Computed values

[HSE06 ΔSCF on r²SCAN+rVV10 geometries] non-crystalline SiO₂ carrying 4.1 OH per nm² of surface, surface O atom (bonded to Si; accepting an H bond from N, accepting an H bond from O; 0.4 Å below the adsorbate-free surface's top heavy atom) beside reacted Al(NMe2)3 (turned into C6H20AlN3 (with H2 from the slab, on O)), surface concentration Γ = 0.69 nm⁻² (remark: its lab check passed, but had no case like this; one small patch, and a learned potential made the glass; the surface is metastable, as it has a lower form; other products may be lower): O 1s BE (vs. E_vac of the adsorbate-free surface, one-point calibration to experiment) = 535.60 eV, ΔEB(O 1s) relative to the substrate line = -2.57 eV
[HSE06 ΔSCF on r²SCAN+rVV10 geometries] non-crystalline Al₂O₃ carrying 7.2 OH per nm² of surface, O atom (in CH3O3S; bonded to S, and to Al of the surface) of reacted MeSO3H (split into CH3O3S (on Al) and H (on O)), surface concentration Γ = 0.90 nm⁻² (remark: its lab check passed, but had no case like this; one small patch, and a learned potential made the glass; the surface is metastable, as it has a lower form; other products may be lower): O 1s BE (vs. E_vac of the adsorbate-free surface, one-point calibration to experiment) = 537.75 eV, ΔEB(O 1s) relative to the substrate line = 1.76 eV